DFT (r2SCAN) gives LaTi2Co2 (Fmmm) a density of states within about 0.4 eV of the Fermi level of 0.866 states/eV per atom and a highest zone-centre vibration of the computed cell of 296.3 cm⁻¹.
DFT-PBEsol predicts that Li4NI (R-3m) has a formation energy of -0.72 eV/atom.
GAM predicts that 3R-NbS2 (+4.5% shear, axes [11-20] and [0001]) has a density of states within about 0.2 eV of the Fermi level of 0.969 states/eV per atom and a mean Fermi velocity of 2.094 10⁵ m/s.
DFT (LDA) gives Y4SeS3Te2 (C2) (remark: doubtful: it includes the strain energy of another functional's geometry) a formation energy of -1.90 eV/atom.